Computed values

| compound | space group | theory | result |
|---|---|---|---|
| MgZnGeO4 | P4122 | DFT-r2SCAN | bulk modulus 179 GPa |
| BaNi$_2$Sn$_2$O$_7$ | #139 | DFT-HSE06 | calculated band gap 2.99 eV |
| C$_{11}$H$_{11}$NO$_3$S$_2$ | #2 | r2SCAN+rVV10 | field gradient Vzz (N) -2.49 ×10²¹ V/m²; field gradient's asymmetry (N) 0.13; quadrupole coupling size (N) 1.23 MHz; highest NQR line (N) 0.964 MHz |
| MnTi5Te10 | P-1 | r2SCAN+rVV10 | site moments (Mn) 4.15 μB |
| chloroaniline | #62 | r2SCAN+rVV10 | mean Bader charge (C) 0.06 e; mean Bader charge (H) 0.19 e; mean Bader charge (N) -1.25 e; mean Bader charge (Cl) -0.29 e |
| Fr$_2$CuO$_2$ | #139 | r2SCAN+rVV10 | site moments (Cu) 0.38 μB; site moments (O) 0.29 μB |
| V6SnSb | Pm-3 | DFT-r2SCAN | bulk modulus 181 GPa |
| SrPdAl | #129 | DFT-r2SCAN | unscreened plasma energy of free electrons 5.14 eV; least unscreened plasma energy over polarisations 2.57 eV; lowest plasmon 11.64 eV; plasmonic quality −ε1/ε2 at 633 nm 0.78; sunlight absorbed by an opaque piece 30 %; daylight through a 10 nm film 41 % |
| Zn2Si2SbAs3 | C2 | DFT-r2SCAN | field gradient Vzz (Sb) -24.6 ×10²¹ V/m²; field gradient's asymmetry (Sb) 0.76; quadrupole coupling size (Sb) 323 MHz; highest NQR line (Sb) 88.9 MHz |
| ScGa$_2$AlO$_6$ | #15 | DFT-r2SCAN | bulk over shear modulus 2.19; longitudinal sound speed 7.88 km/s; transverse sound speed 4.19 km/s; mean sound speed 4.69 km/s; Debye temperature 632 K; minimum lattice thermal conductivity 1.9 W/(m K) |
| Ba$_3$LaBiS$_6$ | #167 | r2SCAN+rVV10 shifted to the HSE06 gap | onset of direct absorption at 1 per μm 3.11 eV; calculated onset above band gap 0.30 eV; onset of direct absorption at 10 per μm 3.67 eV; direct absorption at 589 nm 0.00 per μm; efficiency of an ideal solar cell 0.5 μm thick by direct absorption 3.3 % |
| MgCdPtO$_4$ | #74 | r2SCAN shifted to the HSE06 gap | refractive index at 589 nm (along a) 2.14; refractive index at 589 nm (along b) 2.36; refractive index at 589 nm (along c) 2.26 |
| CaZnF$_4$ | #141 | DFT-r2SCAN | mean Bader basin volume (Ca) 11.4 Å³; mean Bader basin volume (Zn) 11.9 Å³; mean Bader basin volume (F) 16.1 Å³ |
| NaLi2Bi3S6 | C2/m | r2SCAN shifted to the HSE06 gap | calculated onset above band gap 0.42 eV; onset of direct absorption at 10 per μm 3.02 eV; direct absorption at 589 nm 0.078 per μm; efficiency of an ideal solar cell 0.5 μm thick by direct absorption 13.0 % |
| K$_2$NaScBi$_2$ | #72 | r2SCAN+rVV10 | nearest neighbours (Sc–Bi) 2.94 Å; nearest neighbours (Na–Bi) 3.21 Å; nearest neighbours (K–Bi) 3.60 Å |
| BaSrAs$_2$ | #189 | r2SCAN+rVV10 shifted to the HSE06 gap | refractive index at 589 nm (across c) 2.89; refractive index at 589 nm (along c) 4.56 |
| Tb4Co2C3 | P2/m | DFT-r2SCAN | elastic constant (C44) 31.1 GPa; elastic constant (C55) 47.8 GPa; elastic constant (C66) 34.8 GPa; elastic constant (C15) 0.8 GPa; elastic constant (C25) 2.0 GPa; elastic constant (C35) 11.3 GPa |
| AgNb2Se4 | P3m1 | r2SCAN+rVV10 | unscreened plasma energy of free electrons 2.34 eV; least unscreened plasma energy over polarisations 1.44 eV; lowest plasmon 0.74 eV; width of clear window above plasmon 0.32 eV; sunlight absorbed by an opaque piece 66 %; daylight through a 10 nm film 39 % |
| C$_{11}$H$_{10}$N$_4$O | #41 | r2SCAN+rVV10 shifted to the HSE06 gap | onset of direct absorption at 1 per μm 4.17 eV; calculated onset above band gap 0.02 eV; onset of direct absorption at 10 per μm 4.22 eV; direct absorption at 589 nm 0.00 per μm; efficiency of an ideal solar cell 0.5 μm thick by direct absorption 0.0 % |
| LaY4Bi5 | Immm | r2SCAN+rVV10 | states at Fermi level with spin-orbit coupling 0.16 per eV per atom |
| TlAgMnCl$_5$ | #2 | DFT-HSE06 | calculated band gap 0.61 eV |
| YAu$_2$Zn$_4$ | #65 | DFT-r2SCAN | field gradient Vzz (Y) 6.78 ×10²¹ V/m²; field gradient's asymmetry (Y) 0.08 |
| C5H3N3OS | C2/c | r2SCAN+rVV10 shifted to the HSE06 gap | refractive index at 589 nm (nearly perpendicular to the bc plane) 1.55; refractive index at 589 nm (along b) 2.05; refractive index at 589 nm (at 3° from c) 2.35 |
| K$_3$Sm$_2$HoTe$_6$ | #12 | r2SCAN+rVV10 | nearest neighbours (Ho–Te) 3.09 Å; nearest neighbours (Sm–Te) 3.14 Å; nearest neighbours (K–Te) 3.47 Å |
| TiMnRu$_2$ | #225 | DFT-r2SCAN | reflectance (450 nm) 60 %; reflectance (550 nm) 56 %; reflectance (633 nm) 54 %; reflectance (650 nm) 54 % |
| AcMo(BO3)2 | R-3 | DFT-HSE06 | calculated least direct gap 4.19 eV |
| VCl4 | P-1 | r2SCAN+U+rVV10 | elastic constant (C11) 15.3 GPa; elastic constant (C12) 5.4 GPa; elastic constant (C13) 5.5 GPa; elastic constant (C22) 15.9 GPa; elastic constant (C23) 4.3 GPa; elastic constant (C33) 16.0 GPa |
| Na3LiHf2Se6 | C2/m | DFT-r2SCAN | volume 22.9 Å³ per atom |
| niobium trisulfide-HP | - | r2SCAN+rVV10 | mean Bader basin volume (Nb) 11.6 Å³; mean Bader basin volume (S) 21.3 Å³ |
| CsMnPuS$_3$ | #63 | r2SCAN+rVV10 shifted to the HSE06 gap | refractive index at long wavelengths 2.21; electronic permittivity 4.87; refractive index at 589 nm 2.38; birefringence at long wavelengths 0.274; birefringence at 589 nm 0.442; onset of direct absorption at 1 per μm 2.35 eV |
| La$_2$Ir$_4$PdGe$_3$ | #115 | DFT-r2SCAN | states at the Fermi level per eV per atom of its element (La 5d) 0.38; states at the Fermi level per eV per atom of its element (La 4f) 0.073; states at the Fermi level per eV per atom of its element (Ir 5d) 0.39; states at the Fermi level per eV per atom of its element (Pd 4d) 0.43; states at the Fermi level per eV per atom of its element (Ge 4s) 0.048; states at the Fermi level per eV per atom of its element (Ge 4p) 0.27 |
| CaZr$_4$Se$_8$ | #166 | r2SCAN+rVV10 | resistivity times mean free path along worst axis 125 ×10⁻¹⁶ Ω m² |